HSE12 run on ZrScMg (space group P3m1) finished: incompressibility = 60 GPa